{"compound": "Sc3OsC4", "space_group": "Immm", "system": "(101) surface", "method": "r2SCAN", "electron work function [eV]": 2.75}
{"compound": "MgBeSe₂", "space_group": "No. 33", "method": "r2SCAN", "modulus of rigidity (G) [GPa]": 29, "Young's modulus of elasticity [GPa]": 76}
{"compound": "Ca₄NH₅", "space_group": "No. 71", "method": "diffusion Monte Carlo on cohesion (with LDA's fixed nodes)", "DMC cohesive energy [eV per atom]": 3.09}
{"compound": "half-Heusler TiPdSn", "space_group": "No. 216", "method": "r2SCAN", "formation energy [eV per atom]": -0.64}
{"compound": "Zn₄BeS₅", "space_group": "No. 119", "method": "r²SCAN+rVV10", "modulus of rigidity (G) [GPa]": 40, "Young's modulus of elasticity [GPa]": 103}
{"compound": "RbYMnWO₆", "space_group": "No. 4", "method": "r²SCAN+U", "bulk modulus B [GPa]": 70}
{"compound": "Li₂CdSiS₄", "space_group": "No. 31", "method": "HSE06", "net spin moment [μ_B/atom]": 0.00}
{"compound": "Mn₅V₄O₁₂", "space_group": "No. 15", "method": "r²SCAN+U", "bulk modulus B [GPa]": 168}
{"compound": "beta-sodium azide (112̄0)", "method": "r2SCAN", "surface energy per unit area [J m-2]": 0.25}
{"compound": "In₃AsP₂", "space_group": "No. 9", "method": "a photovoltaic cell's simulation (drift-diffusion, with HSE06's gap and AMSET on r²SCAN's bands)", "power conversion efficiency under 520 nm laser illumination [%]": 22.5, "fill factor (FF) under a 520 nm laser [%]": 79, "short-circuit current per unit incident power under 520 nm laser illumination [mA/W]": 410, "Voc (520 nm laser) [V]": 0.70}
{"compound": "SnSiTe₃", "space_group": "No. 162", "method": "r²SCAN+rVV10", "bulk modulus B [GPa]": 26}
{"compound": "Sc₄HfN₄", "space_group": "No. 166", "method": "the RPA on the bulk modulus (on r²SCAN's orbitals)", "B0 (RPA) [GPa]": 171}
{"compound": "orthoferrite samarium ferrite", "experiment": "saturation magnetisation = 0.00839 T (orthorhombically distorted perovskite)", "method": "HSE06", "remark": "4f moments left out", "maximum local moment m_max [μB]": 3.98, "magnetization [T]": 0.00, "energy by which FM order is favored over the best competing order [meV per magnetic atom]": -198}
{"compound": "Ca₃NiGe₃", "space_group": "No. 12", "method": "r2SCAN", "net spin moment [μ_B/atom]": 0.00}
{"compound": "FeGa₆Ge₂", "space_group": "No. 189", "method": "r²SCAN+DMFT at 600 K with a fixed double counting", "magnetic-ion share of the DMFT DOS at the gap edge where that share is smaller (0 if gapless or if a wide band sets the gap) [%]": 0.00, "average long-lived magnetic moment of the Fe atoms from DMFT [μB]": 0.47}
{"compound": "CdAsP", "space_group": "No. 24", "method": "HSE06", "calculated direct gap Eg^dir [eV]": 1.79}
{"compound": "ordered Mg₀.₅Cd₀.₅S (100)", "space_group": "No. 115", "method": "r²SCAN+rVV10", "surface energy per unit area [J m-2]": 0.68}
{"compound": "RhPt₅", "space_group": "No. 123", "method": "r2SCAN", "volumetric mass density [g/cm3]": 19.79, "energy relative to competing phases [meV/atom]": 3, "E_coh per atom [eV per atom]": 5.65, "density of states at the Fermi level [per eV per atom]": 1.47}
{"compound": "ordered Mg₀.₇₅Zn₀.₂₅O", "space_group": "No. 8", "method": "r2SCAN", "volumetric mass density [g/cm3]": 3.56, "energy relative to competing phases [meV/atom]": 82, "E_coh per atom [eV per atom]": 4.80}
{"compound": "Hg₃Ga₂Se₆", "space_group": "No. 146", "method": "r²SCAN+rVV10", "bulk modulus B [GPa]": 37}
{"compound": "GdY3V4O16", "space_group": "C222", "method": "r2SCAN", "remark": "not an altermagnet", "current spin polarization P (maximized over direction) [%]": 0.00, "maximum altermagnetic spin splitting [eV]": 0.00, "mean altermagnetic band splitting [eV]": 0.000}
{"compound": "SrBi2O6", "space_group": "P-31m", "system": "(10-12) surface", "method": "r²SCAN+rVV10", "surface energy per unit area [J m-2]": 1.19}
{"compound": "MgV2O5", "space_group": "Cmcm", "method": "r²SCAN+U", "mean atomic volume [Å3/atom]": 12.6}
{"compound": "Fe₃Co₄Ge₂", "space_group": "No. 164", "method": "r²SCAN+DMFT at 600 K with a fixed double counting, paramagnetic", "paramagnetic DMFT band gap [eV]": 0.0, "max. local √⟨m_z²⟩ (DMFT) [μB]": 2.76, "maximum persistent local moment μ_loc (one Cartesian component, paramagnetic DMFT) [μB]": 2.55}
{"compound": "LaMnB", "space_group": "No. 129", "method": "r2SCAN", "modulus of rigidity (G) [GPa]": 25, "Young's modulus of elasticity [GPa]": 64}
{"compound": "strontium magnesium tetrafluoride", "space_group": "No. 15", "method": "r2SCAN", "modulus of rigidity (G) [GPa]": 36, "Young's modulus of elasticity [GPa]": 93}
{"compound": "Al₂IrO₆", "space_group": "No. 58", "method": "r2SCAN", "net spin moment [μ_B/atom]": 0.00}
{"compound": "HfTi2MnCo8", "space_group": "R3m", "method": "r2SCAN", "formation energy [eV per atom]": -0.24}
{"compound": "Ni₂CoO₄ spinel", "space_group": "No. 227", "method": "r2SCAN", "maximum local moment m_max [μB]": 2.69, "magnetization [T]": 0.17, "magnitude of the spin polarisation of the Fermi-level density of states [%]": 100, "energy by which FM order is favored over the best competing order [meV per magnetic atom]": -236}
{"compound": "antiperovskite Mn3PdN", "space_group": "Pm-3m", "method": "r2SCAN", "net spin moment [μ_B/atom]": 0.00}
{"compound": "Bi4V2O11", "space_group": "P21/c", "method": "r²SCAN+U", "bulk modulus B [GPa]": 49}
{"compound": "Sr2PF", "space_group": "Pmmn", "method": "HSE06", "calculated band gap Eg [eV]": 1.60}